Calculated properties

Ho<sub>5</sub>Co<sub>2</sub>Bi (I4/mcm, no. 140) was studied in r²SCAN+rVV10 (remark: 4f levels left out), where its calculated electronic band gap equals 0.00 eV.
Within r2SCAN, Rh<sub>4</sub>Pt<sub>5</sub> (I4/mmm, no. 139) is found to have a calculated electronic band gap of 0.00 eV.
SrLaAl<sub>3</sub>O<sub>7</sub> (Cmm2, no. 35) was studied in r2SCAN, where its calculated electronic band gap equals 5.11 eV.
Li<sub>2</sub>SnI<sub>6</sub> (P-31m, no. 162) was studied in HSE06, where its calculated electronic band gap equals 1.40 eV.
Within HSE06, ZnN<sub>2</sub>H<sub>4</sub>Te (P2<sub>1</sub>, no. 4) is found to have a calculated electronic band gap of 3.37 eV.
CuTa3O8 (C2/m) was studied in HSE06, where its calculated electronic band gap equals 2.55 eV.
Within DD-RSH-CAM with spin-orbit coupling, thortveitite-type Sc<sub>2</sub>Ge<sub>2</sub>O<sub>7</sub> is found to have a calculated electronic band gap of 8.03 eV.
Within HSE06, Na<sub>3</sub>ScCl<sub>6</sub> (P2<sub>1</sub>/c, no. 14) is found to have a calculated electronic band gap of 5.62 eV.
Within r2SCAN, LaNi<sub>2</sub>In (Pmma, no. 51) is found to have a calculated electronic band gap of 0.00 eV.
6H-SiC was studied in an optimally tuned hybrid, where its calculated electronic band gap equals 3.24 eV. As measured, SiC (P63mc) has a band gap of 2.86 eV (6H, 298 K, indirect).
chalcopyrite CuAlS<sub>2</sub> was studied in HSEsol, where its calculated electronic band gap equals 3.07 eV. Experiment gives it a band gap of 3.49 eV (chalcopyrite, direct).
Cd<sub>2</sub>TeS (Cm, no. 8) was studied in HSE06, where its calculated electronic band gap equals 1.42 eV.
Zn<sub>5</sub>Te<sub>4</sub>Se (P3m1, no. 156) was studied in G0W0 with spin-orbit coupling, where its calculated electronic band gap equals 1.49 eV.
Within r²SCAN+U, Ca<sub>6</sub>TiO<sub>8</sub> (Fm-3m, no. 225) is found to have a calculated electronic band gap of 4.09 eV.
Cu<sub>8</sub>Hg<sub>3</sub>WSi<sub>4</sub>Te<sub>8</sub>Se<sub>8</sub> (C2, no. 5) was studied in HSE06, where its calculated electronic band gap equals 0.00 eV.
Within r²SCANh, Mg<sub>40</sub>CdZn<sub>7</sub>N<sub>32</sub> (Imm2, no. 44) is found to have a calculated electronic band gap of 1.97 eV.